Simulation summary

TaFeB4 (space group Cmmm) by r2SCAN -> V/N 8.2 A^3/atom